DFT-r2SCAN run on monoclinic Li6Mg3Tl (space group P21/m) finished: V_zz at the Tl nucleus = 6.42 ×10²¹ V/m², asymmetry parameter of the electric field gradient at Tl = 0.89
r2SCAN+rVV10 run on monoclinic Na2PaSb2Se6 (space group C2/m) finished: V_zz at the Na nucleus = 0.26 ×10²¹ V/m², asymmetry parameter of the electric field gradient at Na = 0.27, modulus of the sodium nuclear quadrupole coupling e²Qq/h = 0.647 MHz, highest Na NQR frequency = 0.327 MHz, V_zz at the Sb nucleus = 3.63 ×10²¹ V/m², asymmetry parameter of the electric field gradient at Sb = 0.67
DFT-r2SCAN run on orthorhombic AuVZn (space group Cmcm) finished: V_zz at the V nucleus = -0.66 ×10²¹ V/m², asymmetry parameter of the electric field gradient at V = 0.24, modulus of the vanadium nuclear quadrupole coupling e²Qq/h = 0.834 MHz, highest V NQR frequency = 0.178 MHz, V_zz at the Zn nucleus = -1.49 ×10²¹ V/m², asymmetry parameter of the electric field gradient at Zn = 0.40
DFT-r2SCAN run on monoclinic MgO7P2Sn (space group P21/c) finished: V_zz at the Mg nucleus = 1.55 ×10²¹ V/m², asymmetry parameter of the electric field gradient at Mg = 0.28, modulus of the magnesium nuclear quadrupole coupling e²Qq/h = 7.46 MHz, highest Mg NQR frequency = 2.21 MHz, V_zz at the Sn nucleus = -20.1 ×10²¹ V/m², asymmetry parameter of the electric field gradient at Sn = 0.27